Formula, Space group, Theory, Remark, Highest-frequency Γ mode without LO–TO splitting [1/cm]
Au3Ag2, C2/m, PBEsol, without LO-TO splitting, 159